RPBE on r2SCAN geometries gives a vanadium dopant on a titanium site in titanium monosilicide (space group Pnma, No. 62) (remark: not checked against measurements) a V impurity formation energy, referenced to bulk V and bulk Ti of 0.80 eV.
PBEsol on r2SCAN geometries gives La on Nb's site in Nb2N (space group P-31m) (rich limits set by the pure elements or spontaneous vacancies, ignoring other compounds) (remark: not checked against measurements) a dissolution energy of La from bulk La (Nb-rich) of 2.71 eV and a dissolution energy of La from bulk La (N-rich) of 1.10 eV.
r²SCAN gives the bound O–vacancy pair, with the vacancy on the C site, in dimolybdenum carbide (space group Pbcn, No. 60) (O next to 6 Mo, including the vacancy's formation, O taken from O2 gas, removed C referred to the pure element) (remark: not checked against measurements) a solution energy without ZPE correction of -0.78 eV and a ZPE-corrected solution energy of -0.76 eV.
r²SCAN predicts that the rhenium interstitial in Ti2AlN (space group P6_3/mmc, No. 194) (remark: not checked against measurements) has a dissolution energy of Re, referenced to bulk Re of 2.66 eV.
r²SCAN gives the fluorine interstitial in Ti2CN (space group I4_1/amd, No. 141) (most stable site, F takes a site of N and pushes that atom out, F next to 6 Ti and 2 C and 1 N, one N atom moved from its own site to a site of C, host C displaced off the lattice sites, F taken from F2 gas) (remark: not checked against measurements; the lowest interstitial has a host atom off its site, which may take a high barrier to reach; in the undisturbed crystal it would dissolve less, bind to vacancies much more strongly and perhaps move faster) a solution energy without ZPE correction of 1.08 eV and a ZPE-corrected solution energy of 1.10 eV.
RPBE on rescaled r2SCAN geometries gives the fluorine interstitial in gold (space group Fm-3m, No. 225) (most stable site, F next to 4 Au, F taken from HF with release of H2) (remark: not checked against measurements) a solution energy without ZPE correction of 2.88 eV and an energy of dissolution (r2SCAN ZPVE included) of 2.83 eV.
PBEsol on r2SCAN geometries predicts that a gold dopant on a nitrogen site in niobium nitride (space group P-6m2, No. 187) (remark: not checked against measurements) has a dissolution energy of Au with bulk Au and N2 as reference states of 10.99 eV.
r²SCAN predicts that a tungsten dopant on a nickel site in trinickel silicide (space group Pm-3m, No. 221) (remark: not checked against measurements) has a W impurity formation energy, referenced to bulk W and bulk Ni of 1.89 eV.
PBE0-D3(BJ) on r2SCAN+rVV10 geometries gives one H2 molecule in amorphous Sc2O3 network (at one cell's lowest site, centred 2.07 Å from the nearest atom of the undisturbed glass, closest contact H to O 1.84 Å) (remark: not checked against measurements; a learned potential made the glass; for the intact gas, which may also react with the glass) a solution energy E_sol (gas-phase reference, negative = bound) of 0.39 eV.
r²SCAN predicts that a germanium dopant on a rhodium site in rhodium silicide (space group Pnma, No. 62) (remark: not checked against measurements) has a Ge impurity formation energy, referenced to bulk Ge and bulk Rh of 3.33 eV.
RPBE on r2SCAN geometries gives a calcium dopant on a titanium site in titanium disilicide (space group Fddd, No. 70) (rich limits set by the pure elements or spontaneous vacancies, ignoring other compounds) (remark: not checked against measurements) a dissolution energy of Ca from bulk Ca (Ti-rich) of 3.52 eV and a dissolution energy of Ca from bulk Ca (Si-rich) of 1.97 eV.
optB86b-vdW on r2SCAN geometries predicts that Fe on C's site in TaC (space group Fm-3m) (remark: not checked against measurements) has a dissolution energy of Fe with bulk Fe and diamond as reference states of 3.69 eV.
r2SCAN+rVV10 on rescaled r2SCAN geometries gives the bound P–vacancy pair, with the vacancy on the Ti site, in titanium trialuminide (space group I4/mmm, No. 139) (P next to 3 Ti and 9 Al, one Al atom moved from its own site to a site of Ti, including the vacancy's formation, P taken from PH3 with release of H2, removed Ti referred to the pure element) (remark: not checked against measurements) a solution energy without ZPE correction of 1.76 eV and an energy of dissolution (r2SCAN ZPVE included) of 1.56 eV.
DD-PBE0 on r2SCAN geometries gives an extra La atom in porous organosilicate glass (SiCOH) with two methyl groups to three Si (charge 0, mean over cells' lowest sites) (remark: not checked against measurements; the glass is a bond-switching model) a solution energy relative to a free La atom of -2.48 eV.
RPBE on r2SCAN geometries predicts that a magnesium dopant on a rhodium site in rhodium aluminide (space group Pm-3m, No. 221) (remark: not checked against measurements) has a Mg impurity formation energy, referenced to bulk Mg and bulk Rh of 2.74 eV.
optB86b-vdW on r2SCAN geometries predicts that Zn on Si's site in NiSi2 (space group Fm-3m) (remark: not checked against measurements) has a Zn impurity formation energy, referenced to bulk Zn and bulk Si of -0.37 eV.
PBEsol on r2SCAN geometries predicts that amorphous SiBCN with 8% H and one added Rh atom (charge 0, mean over cells' lowest sites) (remark: not checked against measurements; the glass is a bond-switching model; the guest binds to a flaw of the glass in some cells; the glass settled further in some cells; charge or spin leaves the guest in some cells) has a dissolution energy relative to bulk Rh of 0.68 eV and a solution energy relative to a free Rh atom of -5.99 eV.
optB86b-vdW on r2SCAN geometries predicts that Be on Ir's site in IrO2 (space group P42/mnm) (remark: not checked against measurements) has a Be impurity formation energy, referenced to bulk Be and bulk Ir of -2.57 eV.
r²SCAN gives the bound B–vacancy pair, with the vacancy on the N site, in Ta4N5 (space group I4/m, No. 87) (the lowest of the inequivalent N sites, B next to 5 Ta, including the vacancy's formation, B taken from α-rhombohedral B, removed N referred to the pure element) (remark: not checked against measurements) a solution energy without ZPE correction of 1.95 eV.
optB86b-vdW on r2SCAN geometries gives a potassium dopant on a silicon site in zirconium disilicide (space group Cmcm, No. 63) (the lowest of the inequivalent sites) (remark: not checked against measurements) a K impurity formation energy, referenced to bulk K and bulk Si of 3.99 eV.
PBEsol on rescaled r2SCAN geometries predicts that S at a vacancy trap site in titanium (space group P6_3/mmc, No. 194) (S next to 10 Ti, including the vacancy's formation, S taken from S2 gas) (remark: not checked against measurements) has a solution energy without ZPE correction of -2.23 eV and an energy of dissolution (r2SCAN ZPVE included) of -2.21 eV.
r2SCAN on r2SCAN+rVV10 geometries gives one Ar atom in amorphous Ga2O3 (at one cell's lowest site, centred 1.49 Å from the nearest atom of the undisturbed glass, closest contact Ar to O 2.67 Å) (remark: not checked against measurements; a learned potential made the glass; bonds of the glass change) a solution energy E_sol (gas-phase reference, negative = bound) of 1.77 eV.
RPBE on r2SCAN geometries predicts that Co on Al's site in PtAl2 (space group Fm-3m) (rich limits set by the pure elements or spontaneous vacancies, ignoring other compounds) (remark: not checked against measurements) has a dissolution energy of Co from bulk Co (Pt-rich) of 0.34 eV and a dissolution energy of Co from bulk Co (Al-rich) of 1.66 eV.
RPBE on rescaled r2SCAN geometries gives the phosphorus interstitial in molybdenum disilicide (space group I4/mmm, No. 139) (most stable site, P taken from PH3 with release of H2) (remark: not checked against measurements) a solution energy without ZPE correction of 5.50 eV and an energy of dissolution (r2SCAN ZPVE included) of 5.35 eV.
optB86b-vdW on r2SCAN geometries gives the beryllium interstitial in TiAlN2 (space group I4_1/amd, No. 141) (an ordered alloy) (remark: not checked against measurements) a dissolution energy of Be, referenced to bulk Be of 4.15 eV.
r²SCAN gives Mo_i in amorphous Sc2O3 (charge +5, Fermi level at mid-gap, mean over cells' lowest sites) (remark: not checked against measurements; a learned potential made the glass) a dissolution energy relative to bulk Mo of -0.43 eV and a solution energy relative to a free Mo atom of -6.05 eV.
PBEsol on rescaled r2SCAN geometries gives interstitial F in CoSi2 (space group Fm-3m) (most stable site, F taken from HF with release of H2) (remark: not checked against measurements) a solution energy without ZPE correction of 2.22 eV and an energy of dissolution (r2SCAN ZPVE included) of 2.16 eV.
PBEsol on r2SCAN geometries gives an osmium dopant on a niobium site in niobium trialuminide (space group I4/mmm, No. 139) (rich limits set by the pure elements or spontaneous vacancies, ignoring other compounds) (remark: not checked against measurements) a dissolution energy of Os from bulk Os (Nb-rich) of 1.40 eV and a dissolution energy of Os from bulk Os (Al-rich) of -0.30 eV.
DD-PBE0 on r2SCAN geometries predicts that one Ti atom dissolved in the fluorosilicate dielectric (SiOF) with 7% F (charge +1, Fermi level at mid-gap, mean over cells' lowest sites) (remark: not checked against measurements; the glass is a bond-switching model) has a solution energy relative to a free Ti atom of -3.23 eV.
RPBE on r2SCAN geometries gives an indium dopant on an aluminum site in Ti2AlC (space group P6_3/mmc, No. 194) (remark: not checked against measurements) an In impurity formation energy, referenced to bulk In and bulk Al of 0.25 eV.
HSE06 on r2SCAN geometries predicts that an extra Rh atom in amorphous Sc2O3 (charge -1, Fermi level at mid-gap, mean over cells' lowest sites) (remark: not checked against measurements; a learned potential made the glass; the glass settled further in some cells) has a solution energy relative to a free Rh atom of -1.13 eV.
PBE0-D3(BJ) on r2SCAN+rVV10 geometries predicts that one NO molecule in amorphous SiBCN with 8% H (modelled as Si28B24N54C8H10) (at one cell's lowest site, centred 2.7 Å from the nearest atom of the undisturbed glass, closest contact O to H 2.48 Å) (remark: not checked against measurements; the glass is a bond-switching model; the search can miss sites where the gas takes an electron or reacts; for the intact gas, which may also react with the glass) has a solution energy E_sol (gas-phase reference, negative = bound) of -0.31 eV.